Computed values

DFT-r2SCAN gives potassium tellurite (K2TeO3) in P-3 a ρ of 3.50 g/cm³, an E_hull (compound itself excluded from the hull) of -104 meV atom⁻¹ and a crystal binding energy relative to isolated atoms of 3.72 eV per atom.
r2SCAN+rVV10 gives In3GaP4 in P-43m a ρ of 4.64 g/cm³, an E_hull (compound itself excluded from the hull) of 18 meV atom⁻¹ and a crystal binding energy relative to isolated atoms of 3.52 eV per atom.
DFT-r2SCAN gives Ho4Pd10In21 in C2/m a ρ of 9.40 g/cm³, an E_hull (compound itself excluded from the hull) of 8 meV atom⁻¹ and a total DOS at the Fermi energy of 0.30 per eV per atom.
r2SCAN+rVV10 predicts that GeSe3 in P21/m has a ρ of 5.05 g/cm³, an E_hull (compound itself excluded from the hull) of 196 meV atom⁻¹ and a crystal binding energy relative to isolated atoms of 3.07 eV per atom. Experiment gives GeSe3 (amorphous) a density of 4.355 g/cm³ (293 K).
r2SCAN+rVV10 predicts that Hg24Cd7TiSe32 in Cm has a ρ of 7.35 g/cm³, an E_hull (compound itself excluded from the hull) of 48 meV atom⁻¹, a crystal binding energy relative to isolated atoms of 2.21 eV per atom and a total DOS at the Fermi energy of 0.10 per eV per atom.
DFT-r2SCAN predicts that CaMg3Zn12S16 in I-43m has a ρ of 3.53 g/cm³, an E_hull (compound itself excluded from the hull) of 53 meV atom⁻¹ and a crystal binding energy relative to isolated atoms of 3.39 eV per atom.
DFT-r2SCAN gives Ba2Ru3O8 in C2/m a ρ of 6.03 g/cm³, an E_hull (compound itself excluded from the hull) of 67 meV atom⁻¹ and a crystal binding energy relative to isolated atoms of 5.30 eV per atom.
r2SCAN+rVV10 gives AgC2O2 in P21/c a ρ of 4.61 g/cm³, an E_hull (compound itself excluded from the hull) of 432 meV atom⁻¹ and a crystal binding energy relative to isolated atoms of 5.26 eV per atom.
DFT-r2SCAN gives MgPtO3 in R3c a ρ of 8.46 g/cm³, an E_hull (compound itself excluded from the hull) of 21 meV atom⁻¹ and a crystal binding energy relative to isolated atoms of 4.76 eV per atom.
DFT-r2SCAN predicts that Mn6BP in C2 has a ρ of 6.65 g/cm³, an E_hull (compound itself excluded from the hull) of 69 meV atom⁻¹, a crystal binding energy relative to isolated atoms of 3.87 eV per atom and a total DOS at the Fermi energy of 0.54 per eV per atom.
r2SCAN+rVV10 predicts that RbLuZnSe3 in Cmcm has a ρ of 5.74 g/cm³, an E_hull (compound itself excluded from the hull) of -10 meV atom⁻¹ and a crystal binding energy relative to isolated atoms of 4.13 eV per atom.
DFT-r2SCAN gives Hf3Zr in P-6m2 a ρ of 11.50 g/cm³, a crystal binding energy relative to isolated atoms of 6.19 eV per atom and a total DOS at the Fermi energy of 0.637 per eV per atom.
DFT-r2SCAN predicts that AgTaS3 in Cmcm has a ρ of 6.86 g/cm³, an E_hull (compound itself excluded from the hull) of 11 meV atom⁻¹, a crystal binding energy relative to isolated atoms of 4.74 eV per atom and a total DOS at the Fermi energy of 0.01 per eV per atom. Experiment gives AgTaS3 (phase not stated) a density of 6.82 g/cm³ (orthorhombic, layered).
r2SCAN+rVV10 predicts that La3Si2 in P4/mbm has a ρ of 5.63 g/cm³, an E_hull (compound itself excluded from the hull) of 10 meV atom⁻¹, a crystal binding energy relative to isolated atoms of 5.18 eV per atom and a total DOS at the Fermi energy of 0.79 per eV per atom. In the lab, it shows a density of 5.633 g/cm³ (X-ray).
r2SCAN+rVV10 predicts that Cd3BeTe4 in I-42m has a ρ of 5.73 g/cm³, an E_hull (compound itself excluded from the hull) of 15 meV atom⁻¹ and a crystal binding energy relative to isolated atoms of 2.72 eV per atom.
DFT-r2SCAN gives Zn35NbO36 in Cm a ρ of 5.69 g/cm³, an E_hull (compound itself excluded from the hull) of 41 meV atom⁻¹, a crystal binding energy relative to isolated atoms of 3.85 eV per atom and a total DOS at the Fermi energy of 0.05 per eV per atom.